Calculated properties

MoS₂ (P6₃/mmc), electrons
functional: HSE06 + spin-orbit coupling
600 K Seebeck coefficient when doped to 1e+18 carriers per cubic centimeter: -664 μV/K
600 K Seebeck coefficient when doped to 1e+19 carriers per cubic centimeter: -466 μV/K
600 K Seebeck coefficient when doped to 1e+20 carriers per cubic centimeter: -271 μV/K
600 K Seebeck coefficient when doped to 1e+21 carriers per cubic centimeter: -112 μV/K

BaErCuS₃ (Cmcm), electrons
functional: r2SCAN + spin-orbit coupling
600 K Seebeck coefficient when doped to 1e+18 carriers per cubic centimeter: -526 μV/K
600 K Seebeck coefficient when doped to 1e+19 carriers per cubic centimeter: -330 μV/K
600 K Seebeck coefficient when doped to 1e+20 carriers per cubic centimeter: -149 μV/K

BaSrYNbO₆ (P-1), holes
functional: HSE06 + spin-orbit coupling
600 K Seebeck coefficient when doped to 1e+18 carriers per cubic centimeter: 841 μV/K
600 K Seebeck coefficient when doped to 1e+19 carriers per cubic centimeter: 643 μV/K
600 K Seebeck coefficient when doped to 1e+20 carriers per cubic centimeter: 445 μV/K
600 K Seebeck coefficient when doped to 1e+21 carriers per cubic centimeter: 247 μV/K

Ca6TeSe5 (C2/m), holes
functional: HSE06 + spin-orbit coupling
600 K Seebeck coefficient when doped to 1e+18 carriers per cubic centimeter: 568 μV/K
600 K Seebeck coefficient when doped to 1e+19 carriers per cubic centimeter: 371 μV/K
600 K Seebeck coefficient when doped to 1e+20 carriers per cubic centimeter: 185 μV/K
600 K Seebeck coefficient when doped to 1e+21 carriers per cubic centimeter: 58 μV/K

ordered Mg₀.₇₅Hg₀.₂₅Se (Pmn2₁), holes
functional: HSE06 + spin-orbit coupling
600 K Seebeck coefficient when doped to 1e+18 carriers per cubic centimeter: 661 μV/K
600 K Seebeck coefficient when doped to 1e+19 carriers per cubic centimeter: 463 μV/K
600 K Seebeck coefficient when doped to 1e+20 carriers per cubic centimeter: 269 μV/K
600 K Seebeck coefficient when doped to 1e+21 carriers per cubic centimeter: 101 μV/K

Ag₂SnTe₃ (Cmc2₁), electrons
functional: HSE06 + spin-orbit coupling
600 K Seebeck coefficient when doped to 1e+18 carriers per cubic centimeter: -286 μV/K
600 K Seebeck coefficient when doped to 1e+19 carriers per cubic centimeter: -166 μV/K
600 K Seebeck coefficient when doped to 1e+20 carriers per cubic centimeter: -137 μV/K
600 K Seebeck coefficient when doped to 1e+21 carriers per cubic centimeter: -60 μV/K

LaGaTeO₆ (P-31c), holes
functional: r2SCAN + spin-orbit coupling
600 K Seebeck coefficient when doped to 1e+18 carriers per cubic centimeter: 830 μV/K
600 K Seebeck coefficient when doped to 1e+19 carriers per cubic centimeter: 632 μV/K
600 K Seebeck coefficient when doped to 1e+20 carriers per cubic centimeter: 434 μV/K
600 K Seebeck coefficient when doped to 1e+21 carriers per cubic centimeter: 237 μV/K

Y₂AgF₇ (R-3m), electrons
functional: r2SCAN + spin-orbit coupling
600 K Seebeck coefficient when doped to 1e+18 carriers per cubic centimeter: -572 μV/K
600 K Seebeck coefficient when doped to 1e+19 carriers per cubic centimeter: -375 μV/K
600 K Seebeck coefficient when doped to 1e+20 carriers per cubic centimeter: -185 μV/K
600 K Seebeck coefficient when doped to 1e+21 carriers per cubic centimeter: -38 μV/K

AuSiP (R3m), electrons
functional: HSE06 + spin-orbit coupling
600 K Seebeck coefficient when doped to 1e+18 carriers per cubic centimeter: -490 μV/K
600 K Seebeck coefficient when doped to 1e+19 carriers per cubic centimeter: -298 μV/K
600 K Seebeck coefficient when doped to 1e+20 carriers per cubic centimeter: -136 μV/K

double perovskite La₂MgGeO₆, holes
functional: r2SCAN + spin-orbit coupling
600 K Seebeck coefficient when doped to 1e+18 carriers per cubic centimeter: 830 μV/K
600 K Seebeck coefficient when doped to 1e+19 carriers per cubic centimeter: 632 μV/K
600 K Seebeck coefficient when doped to 1e+20 carriers per cubic centimeter: 434 μV/K
600 K Seebeck coefficient when doped to 1e+21 carriers per cubic centimeter: 235 μV/K

ordered GeTe₀.₈Se₀.₂ (C2/m), holes
functional: r2SCAN + spin-orbit coupling
remark: The undoped crystal's own electrons and holes change the coefficient by 10 μV/K or more up to 10¹⁸ per cm³ at 300 K, up to 10¹⁹ at 600 K and up to 10²⁰ at 900 K, and the second set's often at heavier doping and lower temperature too. Those values hang on the gap, and on giving electrons and holes the same relaxation time. r2SCAN usually makes a gap too narrow. HSE06 gives these bands a gap of 0.28 eV
600 K Seebeck coefficient when doped to 1e+18 carriers per cubic centimeter: 89 μV/K
600 K Seebeck coefficient when doped to 1e+19 carriers per cubic centimeter: 158 μV/K
600 K Seebeck coefficient when doped to 1e+20 carriers per cubic centimeter: 138 μV/K
600 K Seebeck coefficient when doped to 1e+21 carriers per cubic centimeter: 65 μV/K

Ti₃Ni₄Sb₄ (I-42m), electrons
functional: HSE06 + spin-orbit coupling
600 K Seebeck coefficient when doped to 1e+18 carriers per cubic centimeter: -635 μV/K
600 K Seebeck coefficient when doped to 1e+19 carriers per cubic centimeter: -446 μV/K
600 K Seebeck coefficient when doped to 1e+20 carriers per cubic centimeter: -256 μV/K
600 K Seebeck coefficient when doped to 1e+21 carriers per cubic centimeter: -105 μV/K

ScVO₄ (Cmcm), holes
functional: HSE06 + spin-orbit coupling
600 K Seebeck coefficient when doped to 1e+18 carriers per cubic centimeter: 779 μV/K
600 K Seebeck coefficient when doped to 1e+19 carriers per cubic centimeter: 581 μV/K
600 K Seebeck coefficient when doped to 1e+20 carriers per cubic centimeter: 383 μV/K
600 K Seebeck coefficient when doped to 1e+21 carriers per cubic centimeter: 185 μV/K

ThZr2F12 (C2/m), holes
functional: r2SCAN + spin-orbit coupling
remark: The holes are so heavy that they may hop rather than move in bands, which the calculation assumes
600 K Seebeck coefficient when doped to 1e+18 carriers per cubic centimeter: 846 μV/K
600 K Seebeck coefficient when doped to 1e+19 carriers per cubic centimeter: 647 μV/K
600 K Seebeck coefficient when doped to 1e+20 carriers per cubic centimeter: 448 μV/K
600 K Seebeck coefficient when doped to 1e+21 carriers per cubic centimeter: 246 μV/K

Ba₄Sn₃O₁₀ (I4/mmm), holes
functional: HSE06 + spin-orbit coupling
600 K Seebeck coefficient when doped to 1e+18 carriers per cubic centimeter: 821 μV/K
600 K Seebeck coefficient when doped to 1e+19 carriers per cubic centimeter: 623 μV/K
600 K Seebeck coefficient when doped to 1e+20 carriers per cubic centimeter: 424 μV/K
600 K Seebeck coefficient when doped to 1e+21 carriers per cubic centimeter: 226 μV/K

Ba₃Bi₂TeO₉ (P-3c1), holes
functional: HSE06 + spin-orbit coupling
600 K Seebeck coefficient when doped to 1e+18 carriers per cubic centimeter: 692 μV/K
600 K Seebeck coefficient when doped to 1e+19 carriers per cubic centimeter: 493 μV/K
600 K Seebeck coefficient when doped to 1e+20 carriers per cubic centimeter: 295 μV/K
600 K Seebeck coefficient when doped to 1e+21 carriers per cubic centimeter: 98 μV/K

MgZn₂N₂ (P-3m1), electrons
functional: HSE06 + spin-orbit coupling
600 K Seebeck coefficient when doped to 1e+18 carriers per cubic centimeter: -342 μV/K
600 K Seebeck coefficient when doped to 1e+19 carriers per cubic centimeter: -161 μV/K
600 K Seebeck coefficient when doped to 1e+20 carriers per cubic centimeter: -51 μV/K

NaLa(SO₄)₂ (P-1), holes
functional: HSE06 + spin-orbit coupling
remark: The holes are so heavy that they may hop rather than move in bands, which the calculation assumes
600 K Seebeck coefficient when doped to 1e+18 carriers per cubic centimeter: 769 μV/K
600 K Seebeck coefficient when doped to 1e+19 carriers per cubic centimeter: 571 μV/K
600 K Seebeck coefficient when doped to 1e+20 carriers per cubic centimeter: 372 μV/K
600 K Seebeck coefficient when doped to 1e+21 carriers per cubic centimeter: 172 μV/K

NbAs (I41md), holes
functional: r2SCAN + spin-orbit coupling
remark: The undoped crystal's own electrons and holes change the coefficient by 10 μV/K or more up to 10²⁰ per cm³ at 300 K, up to 10²⁰ at 600 K and up to 10²¹ at 900 K, and the second set's often at heavier doping and lower temperature too. Those values, of which some even have their sign reversed, hang on the overlap, and on giving electrons and holes the same relaxation time. r2SCAN can close a real gap. HSE06 gives these bands no gap
600 K Seebeck coefficient when doped to 1e+18 carriers per cubic centimeter: -8 μV/K
600 K Seebeck coefficient when doped to 1e+19 carriers per cubic centimeter: -5 μV/K
600 K Seebeck coefficient when doped to 1e+20 carriers per cubic centimeter: 28 μV/K
600 K Seebeck coefficient when doped to 1e+21 carriers per cubic centimeter: 59 μV/K

AgCuGa₂Te₂Se₂ (C2), holes
functional: HSE06 + spin-orbit coupling
600 K Seebeck coefficient when doped to 1e+18 carriers per cubic centimeter: 547 μV/K
600 K Seebeck coefficient when doped to 1e+19 carriers per cubic centimeter: 354 μV/K
600 K Seebeck coefficient when doped to 1e+20 carriers per cubic centimeter: 189 μV/K
600 K Seebeck coefficient when doped to 1e+21 carriers per cubic centimeter: 90 μV/K

AgBiIn4S8 (R3m), holes
functional: HSE06 + spin-orbit coupling
600 K Seebeck coefficient when doped to 1e+18 carriers per cubic centimeter: 608 μV/K
600 K Seebeck coefficient when doped to 1e+19 carriers per cubic centimeter: 510 μV/K
600 K Seebeck coefficient when doped to 1e+20 carriers per cubic centimeter: 312 μV/K
600 K Seebeck coefficient when doped to 1e+21 carriers per cubic centimeter: 106 μV/K

Na₂Mg(SO₃)₂·2H₂O (P-1), holes
functional: HSE06 + spin-orbit coupling
remark: The holes are so heavy that they may hop rather than move in bands, which the calculation assumes
600 K Seebeck coefficient when doped to 1e+18 carriers per cubic centimeter: 819 μV/K
600 K Seebeck coefficient when doped to 1e+19 carriers per cubic centimeter: 620 μV/K
600 K Seebeck coefficient when doped to 1e+20 carriers per cubic centimeter: 422 μV/K
600 K Seebeck coefficient when doped to 1e+21 carriers per cubic centimeter: 219 μV/K

Ti₃Sn₇O₂₀ (Cmmm), holes
functional: HSE06 + spin-orbit coupling
600 K Seebeck coefficient when doped to 1e+18 carriers per cubic centimeter: 638 μV/K
600 K Seebeck coefficient when doped to 1e+19 carriers per cubic centimeter: 440 μV/K
600 K Seebeck coefficient when doped to 1e+20 carriers per cubic centimeter: 248 μV/K
600 K Seebeck coefficient when doped to 1e+21 carriers per cubic centimeter: 93 μV/K

Ba₂Mg₂Sb₃ (C2/m), electrons
functional: HSE06 + spin-orbit coupling
600 K Seebeck coefficient when doped to 1e+18 carriers per cubic centimeter: -542 μV/K
600 K Seebeck coefficient when doped to 1e+19 carriers per cubic centimeter: -366 μV/K
600 K Seebeck coefficient when doped to 1e+20 carriers per cubic centimeter: -171 μV/K
600 K Seebeck coefficient when doped to 1e+21 carriers per cubic centimeter: -30 μV/K

PbTi₂O₅ (Pmmn), holes
functional: r2SCAN + spin-orbit coupling
600 K Seebeck coefficient when doped to 1e+18 carriers per cubic centimeter: 716 μV/K
600 K Seebeck coefficient when doped to 1e+19 carriers per cubic centimeter: 518 μV/K
600 K Seebeck coefficient when doped to 1e+20 carriers per cubic centimeter: 322 μV/K
600 K Seebeck coefficient when doped to 1e+21 carriers per cubic centimeter: 143 μV/K

Ag₂CdGeTeSe₃ (Cm), electrons
functional: r2SCAN + spin-orbit coupling
remark: The undoped crystal's own electrons and holes change the coefficient by 10 μV/K or more up to 10¹⁸ per cm³ at 600 K and up to 10¹⁹ at 900 K, and the second set's often at heavier doping and lower temperature too. Those values hang on the gap, and on giving electrons and holes the same relaxation time. r2SCAN usually makes a gap too narrow. HSE06 gives these bands a gap of 0.65 eV
600 K Seebeck coefficient when doped to 1e+18 carriers per cubic centimeter: -128 μV/K
600 K Seebeck coefficient when doped to 1e+19 carriers per cubic centimeter: -109 μV/K
600 K Seebeck coefficient when doped to 1e+20 carriers per cubic centimeter: -65 μV/K

Y2O2(O2) (C2/m), electrons
functional: r2SCAN + spin-orbit coupling
600 K Seebeck coefficient when doped to 1e+18 carriers per cubic centimeter: -756 μV/K
600 K Seebeck coefficient when doped to 1e+19 carriers per cubic centimeter: -558 μV/K
600 K Seebeck coefficient when doped to 1e+20 carriers per cubic centimeter: -363 μV/K
600 K Seebeck coefficient when doped to 1e+21 carriers per cubic centimeter: -187 μV/K

LaOBr (P4/nmm), electrons
functional: HSE06 + spin-orbit coupling
600 K Seebeck coefficient when doped to 1e+18 carriers per cubic centimeter: -522 μV/K
600 K Seebeck coefficient when doped to 1e+19 carriers per cubic centimeter: -326 μV/K
600 K Seebeck coefficient when doped to 1e+20 carriers per cubic centimeter: -147 μV/K

BaAg2SiTe3S (Cm), electrons
functional: HSE06 + spin-orbit coupling
600 K Seebeck coefficient when doped to 1e+18 carriers per cubic centimeter: -501 μV/K
600 K Seebeck coefficient when doped to 1e+19 carriers per cubic centimeter: -307 μV/K
600 K Seebeck coefficient when doped to 1e+20 carriers per cubic centimeter: -145 μV/K
600 K Seebeck coefficient when doped to 1e+21 carriers per cubic centimeter: -53 μV/K

Ca3Mg2Cu2As4 (P-3m1), holes
functional: r2SCAN + spin-orbit coupling
remark: The undoped crystal's own electrons and holes change the coefficient by 10 μV/K or more up to 10¹⁸ per cm³ at 600 K and up to 10¹⁹ at 900 K, and the second set's often at heavier doping and lower temperature too. Those values hang on the gap, and on giving electrons and holes the same relaxation time. r2SCAN usually makes a gap too narrow. HSE06 gives these bands a gap of 0.87 eV
600 K Seebeck coefficient when doped to 1e+18 carriers per cubic centimeter: 418 μV/K
600 K Seebeck coefficient when doped to 1e+19 carriers per cubic centimeter: 305 μV/K
600 K Seebeck coefficient when doped to 1e+20 carriers per cubic centimeter: 124 μV/K

BaTi5O11 (P21/c), holes
functional: HSE06
600 K Seebeck coefficient when doped to 1e+18 carriers per cubic centimeter: 728 μV/K
600 K Seebeck coefficient when doped to 1e+19 carriers per cubic centimeter: 530 μV/K
600 K Seebeck coefficient when doped to 1e+20 carriers per cubic centimeter: 333 μV/K
600 K Seebeck coefficient when doped to 1e+21 carriers per cubic centimeter: 144 μV/K

BaZrN₂ (P4/nmm), electrons
functional: HSE06 + spin-orbit coupling
600 K Seebeck coefficient when doped to 1e+18 carriers per cubic centimeter: -518 μV/K
600 K Seebeck coefficient when doped to 1e+19 carriers per cubic centimeter: -320 μV/K
600 K Seebeck coefficient when doped to 1e+20 carriers per cubic centimeter: -126 μV/K